Compound & Space group & Functional & Reflectance at 450 nm [%] & Reflectance at 550 nm [%] & Reflectance at 633 nm [%] & Reflectance at 650 nm [%] \\
\hline
scandium nickel gallium nitride ScNiGaN & P4/nmm & r2SCAN & 38 & 42 & 42 & 41 \\
Y4PTeS2 & P2/m & r2SCAN & 21 & 22 & 44 & 48 \\
intermetallic Y2Zn17 & R-3m & r2SCAN & 67 & 59 & 59 & 59 \\
intermetallic Ba2PdZn7 & P-4m2 & r2SCAN & 60 & 63 & 70 & 71 \\
intermetallic Ag6Ga2Al3 & R-3m & r2SCAN & 78 & 77 & 78 & 78 \\
Ti3CO & C2/c & r2SCAN & 51 & 55 & 57 & 57 \\
Sc4NiPd3 & P4/mmm & r2SCAN & 26 & 40 & 51 & 53 \\
calcium yttrium platinum phosphide CaYPt2P2 & P-3m1 & r2SCAN & 30 & 43 & 51 & 52 \\
YIrB4 & Cmmm & r2SCAN & 41 & 35 & 32 & 32 \\
vanadium platinum phosphide VPt5P & P4/mmm & r2SCAN & 61 & 57 & 56 & 56 \\
scandium magnesium rhodium phosphide ScMg2Rh5P2 & P4/mbm & r2SCAN & 43 & 45 & 53 & 55 \\
intermetallic LaMg4Ru & Pmma & r2SCAN & 56 & 57 & 57 & 57 \\